Simulation summary

1. alpha-Ti, +1% strain applied along the [0001] axis: PBEsol resistivity–mean free path product in the basal plane 12.80 10⁻¹⁶ Ω m², c-axis resistivity–mean free path product 9.647 10⁻¹⁶ Ω m², energy relative to the unstrained structure 0.749 meV/atom, σ_uniaxial (tensile > 0) 1.338 GPa
2. NiHfP (P-6m2, #187): PBEsol resistivity–mean free path product in the basal plane 11.97 10⁻¹⁶ Ω m², c-axis resistivity–mean free path product 8.879 10⁻¹⁶ Ω m²
3. ZnAl (I4_1/amd, #141): PBEsol resistivity–mean free path product in the basal plane 5.789 10⁻¹⁶ Ω m², c-axis resistivity–mean free path product 6.499 10⁻¹⁶ Ω m²
4. B1 ZrN, +2.4% strain applied along the [001] axis: r²SCAN resistivity–mean free path product in the basal plane 6.636 10⁻¹⁶ Ω m², c-axis resistivity–mean free path product 7.035 10⁻¹⁶ Ω m², energy relative to the unstrained structure 9.924 meV/atom, σ_uniaxial (tensile > 0) 10.56 GPa
5. Cu2Mo (R-3m, #166): r²SCAN resistivity–mean free path product in the basal plane 6.083 10⁻¹⁶ Ω m², c-axis resistivity–mean free path product 7.904 10⁻¹⁶ Ω m²
6. SnHfS2 (R-3m, #166): r²SCAN resistivity–mean free path product in the basal plane 11.31 10⁻¹⁶ Ω m², c-axis resistivity–mean free path product 25.25 10⁻¹⁶ Ω m²
7. Al2Ir2LaB (P4/mmm, #123): PBEsol resistivity–mean free path product in the basal plane 15.36 10⁻¹⁶ Ω m², c-axis resistivity–mean free path product 21.72 10⁻¹⁶ Ω m², isotropic Poisson ratio (VRH) 0.281, polycrystalline longitudinal sound velocity 5.108 km s⁻¹, aggregate shear-wave velocity VS 2.820 km s⁻¹, Debye temperature derived from elastic moduli 367.1 K
8. In2La3Si (P-3m1, #164): PBEsol resistivity–mean free path product in the basal plane 29.18 10⁻¹⁶ Ω m², c-axis resistivity–mean free path product 25.57 10⁻¹⁶ Ω m², isotropic Poisson ratio (VRH) 0.346, polycrystalline longitudinal sound velocity 3.531 km s⁻¹, aggregate shear-wave velocity VS 1.712 km s⁻¹, Debye temperature derived from elastic moduli 189.7 K
9. Ca3CuAg2 (P4/mmm): PBEsol resistivity–mean free path product in the basal plane 9.579 10⁻¹⁶ Ω m², c-axis resistivity–mean free path product 9.672 10⁻¹⁶ Ω m², isotropic Poisson ratio (VRH) 0.311, polycrystalline longitudinal sound velocity 3.749 km s⁻¹, aggregate shear-wave velocity VS 1.962 km s⁻¹, Debye temperature derived from elastic moduli 229.3 K
10. TiZrC (P3m1): PBEsol resistivity–mean free path product in the basal plane 13.46 10⁻¹⁶ Ω m², c-axis resistivity–mean free path product 31.26 10⁻¹⁶ Ω m²
11. YAuP2 (I-4m2), on the lattice of YNiP2: r²SCAN resistivity–mean free path product in the basal plane 21.42 10⁻¹⁶ Ω m², c-axis resistivity–mean free path product 29.79 10⁻¹⁶ Ω m²
12. Zr2CO (R-3m, #166), under uniaxial strain of +1% in the [0001] direction, other dimensions fixed: PBEsol resistivity–mean free path product in the basal plane 9.223 10⁻¹⁶ Ω m², c-axis resistivity–mean free path product 24.66 10⁻¹⁶ Ω m², energy relative to the unstrained structure 1.189 meV/atom, σ_uniaxial (tensile > 0) 3.171 GPa
13. AgPt (P4/nmm): PBEsol resistivity–mean free path product in the basal plane 6.499 10⁻¹⁶ Ω m², c-axis resistivity–mean free path product 17.13 10⁻¹⁶ Ω m²
14. CuNiPdSi (I-4m2, #119): PBEsol resistivity–mean free path product in the basal plane 11.15 10⁻¹⁶ Ω m², c-axis resistivity–mean free path product 5.972 10⁻¹⁶ Ω m²
15. NbRuC (P3m1): BEEF-vdW resistivity–mean free path product in the basal plane 9.614 10⁻¹⁶ Ω m², c-axis resistivity–mean free path product 6.166 10⁻¹⁶ Ω m²
16. InAu2Sr (R-3m, #166): r²SCAN resistivity–mean free path product in the basal plane 9.738 10⁻¹⁶ Ω m², c-axis resistivity–mean free path product 23.25 10⁻¹⁶ Ω m²